Q: What does DFT (r2SCAN) give for rhombohedral Al$_3$As$_4$B$_2$N (R3m) (at the lattice parameters of Ga$_3$B$_2$NAs$_4$)?
A: The density of states within about 0.2 eV of the Fermi level is 0.031 states/eV per atom.

Task: estimate the rVV10 result for tetragonal AgCo$_2$Ni$_3$ (P4/mmm) (-1.5% (001) biaxial strain).
Answer: density of states within about 0.2 eV of the Fermi level 1.011 states/eV per atom, spin polarisation near the Fermi level -69.57 % and largest spin moment on one atom 1.678 μB

Task: estimate the DFT (r2SCAN) result for tetragonal NbSc$_2$Zn (P4/mmm).
Answer: density of states within about 0.2 eV of the Fermi level 0.771 states/eV per atom and mean Fermi velocity 3.314 10⁵ m/s

Q: What does r2SCAN+D3(BJ)-ATM give for Ga (Cmcm)?
A: The density of states within about 0.2 eV of the Fermi level is 0.322 states/eV per atom and the mean Fermi velocity is 14.64 10⁵ m/s.

Task: estimate the DFT-PBEsol result for hexagonal C$_2$InNb$_4$Zn (P-6m2).
Answer: density of states within about 0.2 eV of the Fermi level 0.378 states/eV per atom, shear modulus (Hill average) 107.1 GPa, Young's modulus (Hill average) 266.6 GPa, elastic constant C11 331.5 GPa, elastic constant C12 97.75 GPa and elastic constant C13 109.8 GPa

Q: What does MS1 give for tetragonal BCoLuN (P4/nmm)?
A: The density of states within about 0.2 eV of the Fermi level is 0.198 states/eV per atom.

Q: What does DFT (r2SCAN) give for A15 Nb3Pt (Pm-3n)?
A: The density of states within about 0.2 eV of the Fermi level is 1.263 states/eV per atom, the shear modulus (Hill average) is 88.40 GPa, the Young's modulus (Hill average) is 233.6 GPa, the elastic constant C11 is 398.6 GPa, the elastic constant C12 is 126.9 GPa and the elastic constant C44 is 65.85 GPa.

Q: What does DFT (LDA) give for rhombohedral GeSc$_2$Te (R3m)?
A: The density of states within about 0.2 eV of the Fermi level is 0.309 states/eV per atom and the mean Fermi velocity is 4.197 10⁵ m/s.

Q: What does DFT (LDA) give for trigonal S$_3$TeVZr (P3m1) (at the lattice parameters of HfZrS$_3$Te)?
A: The density of states within about 0.2 eV of the Fermi level is 0.567 states/eV per atom, the spin polarisation near the Fermi level is 79.35 % and the largest spin moment on one atom is 1.265 μB.

Task: estimate the mBEEF result for L12 AgCu$_3$ (Pm-3m) (remark: doubtful).
Answer: density of states within about 0.2 eV of the Fermi level 0.325 states/eV per atom and mean Fermi velocity 9.271 10⁵ m/s

Q: What does optB86b-vdW give for tetragonal Al$_4$Cu$_3$Rh (P4/mmm)?
A: The density of states within about 0.2 eV of the Fermi level is 0.349 states/eV per atom.

Q: What does DFT (LDA) give for tetragonal GeMgNi (P4/nmm)?
A: The density of states within about 0.2 eV of the Fermi level is 0.571 states/eV per atom.